Simulation summary

a free-standing (001) film of 6 cation layers cut from polar orthorhombic (Pca21) Hf0.5Zr0.5O2, polar axis c, Hf and Zr in alternate planes, with 3 H2O taken up on each face per 26 Å² cell, faces named by its polarization as cut
functional: r2SCAN on r2SCAN+rVV10 geometries
remark: not checked against measurements
bulk energy of the parent phase with respect to monoclinic P21/c bulk: 55.3 meV per cation

wurtzite AlN doped with La (25% of all cation sites), with the dopants filling adjacent c-planes in sequence, stress: 0, cell: Al36La12N48, polarization switching: homogeneous, path: via layered hexagonal
functional: HSE06 on r2SCAN+rVV10 geometries
remark: the band's highest image may be no saddle
calculated energy gap (at the transition state): 1.92 eV

atomic N overlayer on the Co-Si co-terminated (110) face of CoSi2, lateral cell area: 1.21 nm²
functional: r2SCAN+rVV10//rev-vdW-DF2
remark: not checked against measurements; the surface itself rearranges; may be far too high, as forms that rebuild the surface were set aside
adlayer formation energy per adsorbate at 14.0/nm², with gas-phase N2 as the reference state: -0.69 eV

pair of bare Cu(111) and, as its reference, amorphous SiO2 with 4.1 OH/nm², initial uptake of HfCl4 after the inhibitor tris(dimethylamino)(methyl)silane (100 Pa; a layer with a one-molecule gap in each cell wherever it stays), under 10 Pa of precursor
functional: transition-state theory on optB88-vdW//r2SCAN+rVV10 (no better than guessing on published processes)
remark: r2SCAN+rVV10 missed its lab check on sticking probabilities; first steps on ideal surfaces, not a film's selectivity; one patch of a glass that a learned potential made; the limits are for a further step that takes 1 s or no time; the slab has a lower form; this approach missed its lab check on selectivity; uptake on SiO2 may be too high
lower limit of log_10[R_uptake(Cu(111))/R_uptake(SiO2)] at 150 °C: -8.1
lower limit of log_10[R_uptake(Cu(111))/R_uptake(SiO2)] at 250 °C: -9.6
lower limit of log_10[R_uptake(Cu(111))/R_uptake(SiO2)] at 350 °C: -10.6
orders of magnitude by which uptake on Cu(111) is faster than on SiO2 at 150 °C, upper limit: 0.0
orders of magnitude by which uptake on Cu(111) is faster than on SiO2 at 250 °C, upper limit: 0.0
orders of magnitude by which uptake on Cu(111) is faster than on SiO2 at 350 °C, upper limit: 0.0

Be/Sn co-substituted wurtzite GaN with cation-site fractions of 4.17% Be and 4.17% Sn, 0 GPa, Ga44Be2Sn2N48 quasirandom supercell, single configuration
functional: HSE06 hybrid DFT
remark: this method missed its lab check
calculated energy gap (counting any defect levels): 3.01 eV

Mn(MeCp)(CO)3 adsorbed on bare Cu(111), coverage 1.14 per nm², intact
functional: r2SCAN+rVV10
closest nonbonded contact between adsorbate O and surface Cu: 2.77 Å
largest change in Mn–C bond distance upon adsorption: 0.010 Å

fcc Ir(111)/hcp Re(0001) (4 atomic layers)/fcc Ir(111) stack, bottom electrode first and aligned with the top one, up to 1% strain, close-packed rows parallel
functional: r2SCAN meta-GGA
remark: an idealized interface
interplanar spacing across the interface between Re and the upper Ir: 2.16 Å
smallest Re–Ir nearest-neighbour separation across the upper Re/Ir interface: 2.68 Å

reduced-density amorphous InGaZnO4 (ρ = 4.75 g cm⁻³), Ga atom (bonded to 4 O at 1.83 to 1.88 Å) (the higher in coupling of 2 such), no defects, quench #3
functional: r2SCAN meta-GGA
remark: such values missed their lab check; a learned potential made the glass; the sign means little, as η is near 1
⁷¹Ga C_Q: 16.8 MHz
electric-field-gradient (EFG) asymmetry η: 0.97

H-terminated Si0.5Ge0.5(100)-(2×1) (one H per dimer atom), O atom (in C2H5O2; bonded to H and C) of reacted acetic acid (turned into C2H5O2 (with H from the slab, on Si)), adsorbed at an areal density of 0.82/nm²
functional: r2SCAN+rVV10
remark: one random arrangement of the alloy; other products may be lower
d(O–H): 0.97 Å
d(O–C): 1.41 Å
height above the topmost non-hydrogen atom of the adsorbate-free surface: 1.5 Å

gas-phase ligand exchange Mo(N(CH3)2)4 + BH3 → MoH(N(CH3)2)3 + BH2N(CH3)2
functional: ωB97X-D3(BJ)
r(Mo–N) of the reacting bond in the first reactant: 1.93 Å
Mo–N Mayer bond order in the first reactant (reacting bond): 0.96
Hirshfeld partial charge on the Mo atom of the first reactant: 0.64 e
second reactant's reacting B–H bond length: 1.20 Å
Mayer bond order of the reacting B-H bond in the second reactant: 0.98
Hirshfeld partial charge on the B atom of the second reactant: 0.18 e

hydroxylated (-111) surface of monoclinic ZrO2 with 4.5 bridging OH groups per nm², band of the O-H stretch of OH bonded to two Zr (one mode per cell) at the reacting site before the step O-H* + SiMe3(NMe2) → O-SiMe3* + HNMe2, A_cell = 1.3 nm²
functional: rev-vdW-DF2
remark: such values missed their lab check in r2SCAN+rVV10
harmonic vibrational wavenumber ν̃: 3652 1/cm

orthorhombic ZrCoP [Pnma, No. 62], at the r2SCAN equilibrium geometry, lattice constants ordered b < a < c
functional: DFT (PBEsol)
areal ballistic conductance for transport normal to the (001) plane: 0.0640 ×10¹⁵ S/m²
areal ballistic conductance for transport normal to the (100) plane: 0.0503 ×10¹⁵ S/m²
areal ballistic conductance for transport normal to the (010) plane: 0.0774 ×10¹⁵ S/m²
areal ballistic conductance for transport normal to the (110) plane: 0.0724 ×10¹⁵ S/m²
areal ballistic conductance for transport normal to the (101) plane: 0.0605 ×10¹⁵ S/m²
areal ballistic conductance for transport normal to the (011) plane: 0.0753 ×10¹⁵ S/m²

reaction cyclo[C(CH2CH3)CH2CH2CHCH]* → EtCpH* + H* on Ru(0001), EtCpH: 1-ethylcyclopentadiene
functional: optB88-vdW//rev-vdW-DF2
remark: the same calculation in rev-vdW-DF2 missed its lab check
Ea from the adsorbed reactant: 0.47 eV

orthorhombic titanium disilicide [Fddd, No. 70], vacancy-mediated In diffusion, replacing silicon, with a silicon-site vacancy as its partner, axes labelled in order of increasing length a, b, c
functional: PBEsol on r2SCAN geometries
remark: the same calculation in r2SCAN missed its lab check
Ea for diffusion at constant cv: 0.56 eV

wurtzite gallium nitride, complex of the N vacancy and Li at the Ga position, spin state with total moment 1 μB for defect charge 0 and 0 μB for defect charge -1, metastable form of the defect at charge -1
functional: HSE06 + one-dimensional multiphonon theory
remark: one charge is never the lowest (negative U); such values missed their lab check badly, and real capture can be far faster
σn (direct multiphonon, 300 K, q = 0): 1.6e-16 cm²
σn (direct multiphonon, 150 K, q = 0): 2.5e-17 cm²
σn (direct multiphonon, 450 K, q = 0): 5.9e-16 cm²
nonradiative electron capture coefficient at room temperature, direct multiphonon emission, for a center initially in charge state 0: 4.2e-09 cm³/s
thermal activation energy of σn near 300 K, electron capture at q = 0: 0.08 eV

gas-phase dissociative ionization e⁻ + n-C3F7 → C2F4⁺ + CF3 + 2 e⁻, parent molecule: heptafluoropropyl radical
functional: B2GP-PLYP-D3(BJ)//ωB97X-D3(BJ)
remark: not checked against measurements
0 K thermochemical threshold energy: 11.60 eV

bixbyite In2O3 [Ia-3], F on O's site next to interstitial F, charge +1, spin 1/2, about C1 symmetry, nucleus: In with 5 O at 2.10 to 2.23 Å and 1 F at 2.16 Å, 2.23 Å from the atom with the most spin
functional: HSE06 hybrid DFT
remark: the isotropic part lacks core polarization
A(¹¹⁵In) principal value (smallest in magnitude): -143 MHz
A(¹¹⁵In) principal value (second largest in magnitude): -157 MHz
principal ¹¹⁵In hyperfine coupling constant of largest magnitude: -159 MHz

orthorhombic YCoAl2 [Cmcm, No. 63], r²SCAN geometry, a < c < b setting
functional: LAK
average Fermi velocity: 3.76 ×10⁵ m/s

gas-phase ion-pair formation e⁻ + SiMe2Br2 → SiMe2Br⁺ + Br⁻ + e⁻
functional: B2GP-PLYP-D3(BJ)//ωB97X-D3(BJ)
remark: not checked against measurements
0 K thermochemical threshold energy: 7.52 eV

hydroxyl-terminated α-Al2O3(0001) (bridging OH, 15.3 nm⁻²), ordered monolayer of the silanetriol C12H28O3Si (O-H* + R-Si(OH)3 → O-Si(OH)2R* + H2O, R = dodecyl)
functional: r2SCAN+rVV10 on rev-vdW-DF2 geometries
remark: not checked against measurements; the silanes aren't cross-linked; a small difference, which magnifies errors
reaction energy per additional molecule as coverage goes from 3.41 to 5.11 nm⁻² (negative if favourable): 0.0 eV

gaseous YCl2(NCO), name: dichloro(isocyanato)yttrium
functional: PBE0-D3(BJ)//ωB97X-D3(BJ)
remark: not checked against measurements
vertical ionization energy: 10.56 eV
adiabatic ionization energy: 10.14 eV
VEA: 1.48 eV
electron affinity E(optimized neutral) − E(optimized anion): 1.58 eV
VDE of the anion: 1.81 eV

a stack of α-In2Se3-type In2S3 (fourfold side down), α-In2Se3-type In2S3 (fourfold side down) and α-In2Se3-type In2S3 (fourfold side up) (bottom to top) in AbBcA BcCaB CbAaC stacking, sites lettered from the bottom, anions in capitals
functional: rev-vdW-DF2
remark: not checked against measurements; rough, as the gap is nearly or fully closed
vdW gap d_vdW between layers 1 and 2 from the bottom (atomic plane to atomic plane): 2.876 Å
vdW gap d_vdW between layers 2 and 3 from the bottom (atomic plane to atomic plane): 2.877 Å

the reaction Si3H8* → SiH3SiH2* + SiH3* on Si-terminated MnP-type RhSi(011) (axes b < a < c)
functional: r2SCAN+rVV10//rev-vdW-DF2
remark: not checked against measurements; an adsorbate has partly split
reaction energy for separately adsorbed reactants and products: -1.83 eV

a-WO3 with 4.1 OH/nm² (W native oxide model), reaction O-H* + MoO2Cl2 → O-MoO2Cl* + HCl at a full inhibitor layer of ethanol (bound by EtOH + OH* → C2H5O* + H2O; 3.4 per nm²), slab cell with a surface area of 1.46 nm²
functional: optB88-vdW//r2SCAN+rVV10
remark: not checked against measurements; one patch of a glass that a learned potential made
transition-state energy relative to the separated reactants: 0.23 eV
reaction barrier from the adsorbed state: 1.05 eV
change in transition-state energy on inhibition, inhibited minus uninhibited, most favourable site on each surface: 0.50 eV
reaction energy from the separated reactants to the adsorbed products: -0.16 eV
overall energy change of reaction from isolated reactants to isolated products: 0.19 eV

In-doped Σ9 (114)[1-10] symmetric tilt grain boundary in bcc Mo, replacing Mo at the most open boundary site, coverage of one solute atom per 0.84 nm²
functional: r2SCAN meta-GGA
remark: this method missed its lab check
impurity segregation energy with respect to the substitutional position in bulk Mo (negative = attractive): -1.45 eV

vacancy-compensated Ca-doped Hf0.5Zr0.5O2 in the antipolar Pbca structure, 3.12% Ca on cation sites, 1.56% V_O on O sites, coherent with the (111) plane of the polar phase at -3% biaxial strain, in its own most stable orientation, one SQS supercell (Zr16Hf15CaO63)
functional: DFT (PBEsol)
remark: not checked against measurements
ΔE vs. polar Pca21 film: -21.6 meV per formula unit

interstitial B in a stack of amorphous HfO2 between Ru(0001) electrodes, 1.5 Å from the electrode's outer plane at interface 1, 10.5×10¹³ per cm²
functional: LAK
remark: one site in one model; not checked against measurements
formation energy at the electrode's Fermi level (against α-rhombohedral B): -0.70 eV

gas-phase dissociative electron attachment e⁻ + InH(NEt2) → InH⁻ + NEt2
functional: PBE0-D3(BJ)//ωB97X-D3(BJ)
remark: not checked against measurements
0 K thermochemical threshold energy: 0.66 eV

formation of [Ni(C7H5O2)(H2O)5]⁺ from [Ni(H2O)6]²⁺ and C7H5O2⁻ with release of H2O in aqueous solution, ligand, in any protonation state: benzoate
functional: PBE0-D3(BJ)/SMD//B3LYP-D4 with no outer waters
remark: the same calculation in ωB97M-V/SMD missed its lab check; the method's mean absolute error on like measurements is 8.8 log units
log K for binding at 25 °C: 8.5

the aqueous equilibrium [NbO(OH)3(H2O)2] + C6H8O7 ⇌ [Nb(C6H6O7)(OH)3] + 3 H2O, ligand, in any protonation state: citrate
functional: LC-ωPBE-D3(BJ)/SMD//B3LYP-D4 with no outer waters
remark: not checked against measurements, and ωB97M-V/SMD's mean absolute error on binding constants is 8.1 log units
decimal logarithm of the equilibrium constant K at 25 °C: 10.4

non-crystalline SiO2 with fluorine at an areal density of 4.1 atoms/nm², band of the symmetric Si-F stretch of F bonded to Si (one mode per cell), A_cell = 1.5 nm²
functional: rev-vdW-DF2
remark: such values missed their lab check in r2SCAN+rVV10; one small patch, and a learned potential made the glass
harmonic vibrational wavenumber ν̃: 874 1/cm

bond scission in Ta(CH3O)3(NH)* to give Ta(CH3O)3* and NH* on the N-terminated ε-TaN(10-11) slab
functional: rev-vdW-DF2
remark: this method missed its lab check; the saddle has no imaginary mode on a rigid slab
Ea from the adsorbed reactant: 0.55 eV